Simulation summary

ωB97M-V//ωB97X-D3(BJ) predicts that the gas-phase dissociation BPhCl2⁺ → BPhCl⁺ + Cl (remark: not checked against measurements) has a fragmentation energy at 0 K of 2.31 eV. PBEsol on HSE06 geometries predicts that a substitutional Al dopant complexed with a C self-interstitial in diamond (carbon) (charge -2, spin 1/2, about Cs symmetry, nucleus: C with 4 C at 1.44 to 1.58 Å, 2.22 Å from the atom with the most spin, mean of 2 alike) has a ¹³C Fermi contact term a of 68.1 MHz, an axial component b of the carbon-13 hyperfine tensor (A∥ = a + 2b) of 5.10 MHz and a Voronoi spin population of the atom of 0.040 electrons. LDA predicts that Ca,Ta-codoped polar orthorhombic ZrO2 (Pca2₁) with 6.25% Ca and 12.5% Ta on the cation sites (unstressed, one Zr26Ta4Ca2O64 special quasi-random structure, single-domain, long axis labelled 1, positive 3 along the polarization relative to the fluorite parent phase) (remark: not checked against measurements) has a C11 of 375 GPa, a C22 of 384 GPa, a C33 of 379 GPa, a C23 of 136 GPa, a C13 of 129 GPa and a C12 of 155 GPa. RPBE ΔSCF on r2SCAN+rVV10 geometries gives an N atom (bonded to 2 H and N, and to Ta of the surface; one of 2 alike) of intact adsorbed N2H4 on clean (100) facet of the cubic polymorph of TaN (distorted structure) (0.65 nm⁻² coverage) (remark: not checked against measurements; the thin slab distorts; the surface is metastable, as it has a lower form; the slab is probably too thin, so it may be 0.4 eV off) a work-function-corrected N 1s BE shift (adsorbate-free surface Φ added) relative to N bonded to 2 H and N in gas-phase N2H4 of -1.05 eV. HSE06 gives interstitial O in the near-interface region of the Al2O3/Al0.25Ga0.75N(0001) system (0.9 Å into the amorphous Al2O3 from interface 1, the Ga face, (0001), of Al0.25Ga0.75N against Al2O3, bonded to 3 Al at charge +1, bonded to 3 Al at charge -2) (remark: one site in one model; shallow levels aren't counted; the defect moves or rebonds away from this site; its depth differs with its charge) a stable defect charge at E_F − E_V = 0, with E_V that of Al0.25Ga0.75N of 1 e and a most stable defect charge when the Fermi energy is at the bottom of the Al0.25Ga0.75N conduction band of -2 e. r2SCAN with half a core hole predicts that the mean spectrum of 8 random O atoms in a-In-Zn-O (cation ratio In:Zn = 1:1) (pristine structure from quench run 7, 1 eV line broadening, absolute energy scale set by the measured peak of ZnO) (remark: such values missed their lab check; a learned potential made the glass) has an O K-edge XANES onset energy at σ = 0.25 Mb of 531.26 eV, an E_centroid (O K-edge XAS, 528–548 eV) of 538.53 eV, a 1st peak energy in O K-XANES (of 2 peaks) of 534.1 eV and a hν at the 2nd of 2 O K-edge absorption maxima of 538.1 eV. PBE0-D3(BJ) on r2SCAN+rVV10 geometries predicts that one N2 molecule in non-crystalline SnO2 (at one cell's bottleneck, in a ring of 5 Sn and 5 O atoms, centred 1.64 Å from the nearest atom of the undisturbed glass, closest contact N to O 2.26 Å) (remark: not checked against measurements; a learned potential made the glass; bonds of the glass change; for the intact gas, which may also react with the glass) has a permeation energy barrier ΔE_perm (top of the easiest pathway through the glass, with the free gas as zero) of 4.07 eV and a diffusion activation energy E_D (maximum along the most favourable pathway through the glass, measured from the most stable site) of 4.10 eV. rev-vdW-DF2//r2SCAN+rVV10 predicts that a neutral B atom on Ge's site in bare Ge(001)-(2×1) surface, biaxial strain −3.0% (1.20 nm² slab cell) (remark: r2SCAN+rVV10 missed its lab check; includes a rearrangement of the surface) has a segregation energy from the ninth to the second atomic layer, negative if favourable of 0.10 eV. ωB97M-V/SMD//B3LYP-D4 predicts that Si–O bond cleavage in the low-k organosilicate cluster model Si(CH3)(OH)2–OSi(OH)3 by HF2⁻ with NH4⁺ in aqueous solution (associative alternative to the most favorable pathway found, 1 M etchant as a preformed complex, 3 added explicit waters) (remark: this method missed its lab check) has an effective activation Gibbs energy at 25 °C (maximum rise above the lowest preceding minimum, reactants included) of 57.9 kJ/mol. B3LYP-D4/C-PCM with no outer waters gives [Al(C3H2O4)3]³⁻(aq) (octahedral, singlet, ligand bound by 6 carboxyl O; ligand, in any protonation state: malonate) a highest ν_harm of 3156 cm-1. r2SCAN+rVV10 gives one H2O molecule in non-crystalline TiSi2O6 (at one cell's bottleneck, in a ring of 1 Ti, 5 Si and 6 O atoms, centred 1.7 Å from the nearest atom of the undisturbed glass, closest contact H to O 1.68 Å, at the transition state) (remark: a learned potential made the glass) an ω_harm of the guest (highest mode, fixed host) of 3760 cm-1, a rigid-host harmonic frequency ω of guest mode 2 (in descending order of frequency) of 3410 cm-1, a 3rd highest harmonic vibrational wavenumber of the guest in the rigid glass of 1600 cm-1, a guest harm. vib. freq. (4th highest, glass fixed) of 780 cm-1, a guest harm. vib. freq. (5th highest, glass fixed) of 610 cm-1 and a guest harm. vib. freq. (6th highest, glass fixed) of 420 cm-1. rev-vdW-DF2 on r2SCAN+rVV10 geometries predicts that the reaction Ga-O + H2S → Ga-SH + H-O of one molecule with one Ga-O bond in non-crystalline Ga2O3 (a single typical 2.01 Å bond between the attacked Ga (bound to 6 O) and the leaving O (bound to 3 Ga, angles to the bond 107° and 131°)) (remark: the same calculation in r2SCAN+rVV10 missed its lab check on reaction energies; a learned potential made the glass; other bonds change too; the search is unsure in glasses with a metal) has a reaction energy ΔE referenced to the isolated molecule and the bare glass, negative if favorable of 1.51 eV. HSE06 gives Ga on the Al site complexed with Mg on the Al site in w-aluminium nitride (charge 0, spin 1/2, about Cs symmetry, nucleus: N with 3 Al at 1.88 to 1.89 Å and 1 Ga at 1.95 Å, 2.99 Å from the atom with the most spin) a ¹⁴N isotropic hyperfine coupling constant of 2.68 MHz, a nitrogen-14 anisotropic hyperfine parameter (A∥ − a)/2 of 3.59 MHz, a ¹⁴N quadrupole coupling constant e²qQ/h of 1.41 MHz, a quadrupolar asymmetry parameter η_Q of 0.03, a Voronoi spin population of the atom of 0.065 electrons and a s-orbital spin population in the atom's PAW sphere of 0.002 electrons. LAK ΔSCF on r2SCAN geometries predicts that a Ga atom (neighbours O at 1.83, 1.85, 1.96 and 1.99 Å; nearest metal Zn at 2.68 Å; 2.74 Å from the defect) at an O vacancy (charge +2; the missing O was bonded to 3 Ga; nearest metals Ga at 2.7 Å, Ga at 2.7 Å, Ga at 3.3 Å, Zn at 3.3 Å and Ga at 3.3 Å) in a-Ga-Zn-O (cation ratio Ga:Zn = 2:1) (remark: not checked against measurements; a learned potential made the glass; without the cell's charged background, about 0.2 eV higher per unit of positive charge) has a Ga 2p XPS binding energy shift vs. the mean over Ga atoms in the defect-free film of 0.51 eV. RPBE + harmonic transition-state theory on rescaled r2SCAN geometries and vibrations gives interstitial I (I_i) diffusion in IrAl (space group Pm-3m) (at 1 bar I2, assuming a dilute solution and no compound formation) (remark: not checked against measurements; the real crystal is probably full of vacancies, unlike this ideal one; the small cell strains the interstitial, raising its energy; the small cell strains the saddle, raising its energy) a log₁₀ of the permeability Φ (atoms m⁻¹ s⁻¹) at 100 °C of -173.5, a log₁₀ of the permeability Φ (atoms m⁻¹ s⁻¹) at 400 °C of -88.4 and a log₁₀ of the permeability Φ (atoms m⁻¹ s⁻¹) at 800 °C of -48.9. r2SCAN predicts that the recoil ejection of HfCl from the surface of hydroxylated monoclinic HfO2(-111), with 2.3 terminal OH and 2.3 bridging OH per nm², then modified (added HCl: 0.8 per nm²) (kick along the outward normal to the group HfCl as a whole, which has 6 Hf-O bonds to the surface and whose Hf lies 2.41 Å below the highest atom, 1.31 nm² cell at 0 K) has a mean length of its Hf-O bonds to the surface before the kick of 2.16 Å, a Hf-Cl bond length within the group before the kick of 2.49 Å, a summed Bader atomic charges of the moiety before the momentum kick of 1.93 e, an initial Bader charge of the Hf recoil atom of 2.64 e and an average QTAIM charge of the O atoms directly bonded to it before the impulse of -1.31 e. TASK predicts that a V_N–F complex near the Al2O3/GaN(0001) interface (interface 2 (Al2O3 on N-polar GaN(000-1)), 0.9 Å into the GaN) (remark: one site in one model; a metastable level in HSE06; the same calculation in HSE06 missed its lab check) has a defect transition level (+2/+1) above E_V of GaN of 3.02 eV and a defect transition level (+1/0) above E_V of GaN of 1.86 eV. r2SCAN + transition-state theory predicts that interstitial H in amorphous Sn-Zn oxide (Sn:Zn = 1:1) (155-atom sample no. 6) (remark: a learned potential made the glass; the activation energy is too high, to judge by measurements on In-Ga-Zn oxides) has a log₁₀ D_q (cm² s⁻¹), q = +1, at 100 °C of -16.3, a log₁₀ D_q (cm² s⁻¹), q = +1, at 200 °C of -13.1, a log₁₀ D_q (cm² s⁻¹), q = +1, at 300 °C of -11.1 and a log₁₀ D_q (cm² s⁻¹), q = +1, at 400 °C of -9.7. HSE06 on r2SCAN geometries predicts that a Zn atom (bonded to 4 O; 2.78 Å from the defect) at an O vacancy (charge +2; the missing O was bonded to 1 In and 3 Zn; nearest metals Zn at 2.1 Å, Zn at 2.1 Å, In at 2.5 Å, Zn at 2.8 Å and In at 3.3 Å) in a-In-Zn-O (cation ratio In:Zn = 1:3) (remark: such values missed their lab check; a learned potential made the glass) has a ⁶⁷Zn quadrupolar coupling constant C_Q of 34.0 MHz. RPBE on r2SCAN geometries predicts that one impact of a neutral 50 eV Ar atom on bare Mo(110) (incident along the normal, aimed at a point 0.1 Å from the middle of the widest gap between the top atoms, on a line that passes 1.56 Å from Mo at the top and 1.72 Å from Mo at the top, slab at 0 K) (remark: not checked against measurements; a longer run might end differently; one trajectory, not a mean) has a reaction energy for initial slab + free projectile → relaxed slab + outgoing species at rest of 2.77 eV. ωB97M-V//r2SCAN+rVV10 gives the ligand transfer F* + B(CH3)3 → CH3* + BF(CH3)2, which hands CH3 to a top Si atom (originally bonded to 3 O and 1 F) on α-cristobalite SiO2(101) with 4.9 × 10¹⁴ F atoms per cm² (lateral cell area of 1.63 nm²) (remark: r2SCAN+rVV10 missed its lab check on barriers) a barrier height measured from the adsorbed state of 1.84 eV, an E_TS − E_separated reactants of 1.51 eV, a transition-state energy relative to the adsorbed products of 2.13 eV and an overall barrier including desorption (largest rise from any state to a later one) of 1.84 eV. RPBE gives Ag substituting for Co at the coincidence interface of Si-terminated CoSi2(111) with Ta-terminated WC-type TaN(0001) (one solute per 0.86 nm² of interface, lattice-matched at 7:12 surface cells with a 10.9° twist, mismatch strain of -2.2% and -2.2% taken up by TaN) (remark: the same calculation in r2SCAN missed its lab check; an idealized interface, with no sites tried inside the TaN; the conductor would break within itself first) a Rice-Wang embrittlement energy per solute atom, signed negative for embrittlers and positive for cohesion enhancers, solute ending up on the TaN fracture surface of -1.12 eV. HSE06-D3(BJ)//r2SCAN+rVV10 gives the reaction O-H* + O-AlMe(OiPr)* → (O)2Al(OiPr)* + CH4 (later ligand exchange; following O-H* + AlMe2(OiPr) → O-AlMe(OiPr)* + CH4; the grafted Al is bonded to one O and one OH of the surface) on (OH + H)/Si(100)-(2×1) at one pair per dimer with all OH along the same edge of the row (periodic cell with a 1.18 nm² cross section) (remark: r2SCAN+rVV10 missed its lab check on barriers) a barrier height ΔE‡ of 0.86 eV and a reverse barrier from an intermediate of 1.28 eV. r2SCAN+rVV10//rev-vdW-DF2 gives the splitting of surface-bound CH3CH2OH into surface-bound CH2CH2OH and H on the ruthenium (0001) surface already carrying 1.9 cyclopentadienyl ligands per square nanometer (simulation cell of 1.59 nm² in the surface plane) (remark: the same calculation in rev-vdW-DF2 missed its lab check on clean surfaces' barriers; the clean surface's cell may differ in width) a difference in gas-referenced transition-state energy between the covered and clean surfaces (covered − clean) of 0.31 eV.